{"compound": "reaction Ti(cyclo[CCHCHCHCH])(N(CH3)2)3* → Ti(N(CH3)2)3* + cyclo[CCHCHCHCH]* on Si-terminated C49-TiSi2(021) (axes a < c < b)", "method": "RPBE//rev-vdW-DF2", "activation barrier relative to the adsorbed reactant [eV]": 1.08}